Task: estimate the HSE12 result for ordered Zn0.5Hg0.5GeP1.5As0.5 [P1] (remark: doubtful: it includes the strain energy of another functional's geometry).
Answer: energy relative to the composition-weighted average of Hg2Ge2P3As and Zn2Ge2P3As in their C2 forms 4.246 meV/atom

Task: estimate the hybrid DFT (HSE06) result for Sr4TiRuO8 [Cmmm].
Answer: maximum local spin moment 1.509 μB

Q: What does AM05 give for tin replacing gallium (Sn_Ga) in chalcopyrite CuGaS2 (site fraction 1/8) (remark: doubtful)?
A: The net μ_spin per cell is 0.083 μB and the maximum local spin moment is 0.017 μB.

Task: estimate the optB88-vdW result for SrN [C2/m].
Answer: electronic density of states near the Fermi level (within about 0.2 eV) 0.517 states/eV per atom

Q: What does rVV10 give for BiSbSeTe2 [R-3m]?
A: The volume is 33.1 Å³/atom.

Q: What does BEEF-vdW give for Ba3Ga4Si2 [C2/m]?
A: The electronic density of states near the Fermi level (within about 0.4 eV) is 0.483 states/eV per atom.

Task: estimate the hybrid DFT (HSE06) result for Ta4W3 [Cm] (remark: doubtful: it includes the strain energy of another functional's geometry).
Answer: formation enthalpy -0.08 eV/atom

Q: What does hybrid DFT (HSE06) give for V4NiPd2 [Cmmm]?
A: The formation enthalpy is -0.05 eV/atom.

Q: What does DFT (PBEsol) give for the (010) surface of RbNa4I5 [C2/m] (6.9 Å film)?
A: The calculated minimum vertical band gap is 3.013 eV.

Q: What does DFT (r2SCAN) give for the (010) surface of Rb2CaSn2Se4 [C2/m] (8.3 Å slab)?
A: The valence band maximum below the vacuum level is 4.31 eV.

Task: estimate the MACE-MPA-0+D3(BJ) (machine-learned potential) result for Na5InO4 [Pmmn].
Answer: volume 15.4 Å³/atom

Task: estimate the MACE-MPA-0 (machine-learned potential) result for Mg2InGa [F222] (remark: doubtful: the cell and its end members may not have kept one structure).
Answer: energy relative to the composition-weighted average of In3Ga and Mg3Ga in their I4/mmm forms -39.01 meV/atom